Simulation summary

Q: What does GGA-PBEsol give for the (105) surface of BaZnBi2 (space group I4/mmm)?
A: The surface energy is 0.48 J/m^2.

Task: estimate the r²SCAN result for BaSi$_{4}$O$_{9}$ (11$\bar{2}$3) (space group P$\bar{6}$c2, hexagonal) (remark: perhaps lowered by a distortion).
Answer: surface energy 1.43 J/m^2

Task: estimate the r²SCAN result for SnGe$_{2}$Si (001) (space group I$\bar{4}$2d, tetragonal).
Answer: surface energy 1.07 J/m^2

Task: estimate the r2SCAN+rVV10 result for the (100) surface of BiSbS3 (space group Pnma).
Answer: surface energy 0.28 J/m^2

Q: What does r²SCAN give for Fe$_{5}$Al$_{6}$ (001) (space group I4/mmm, tetragonal)?
A: The surface energy is 1.47 J/m^2.

Q: What does r²SCAN give for Mg$_{2}$ZrCu (114) (space group I4/mmm, tetragonal)?
A: The surface energy is 1.43 J/m^2.

Task: estimate the r2SCAN+rVV10 result for the (101) surface of N6SO2 (space group C2/c).
Answer: surface energy 0.11 J/m^2

Q: What does r²SCAN give for YPd (010) (space group Cmcm, orthorhombic)?
A: The surface energy is 1.04 J/m^2.

Task: estimate the r²SCAN result for HfTa$_{3}$Si$_{2}$ (113) (space group Fmm2, orthorhombic).
Answer: surface energy 2.62 J/m^2

Task: estimate the r²SCAN result for Zr$_{2}$ZnAl$_{3}$ (10$\bar{1}$1) (space group R$\bar{3}$m, rhombohedral).
Answer: surface energy 1.76 J/m^2

Task: estimate the r²SCAN result for MoSi2-type FeAl$_{2}$ (001).
Answer: surface energy 1.60 J/m^2

Task: estimate the r²SCAN result for Y$_{2}$ZnS$_{4}$ thiospinel (111).
Answer: surface energy 0.72 J/m^2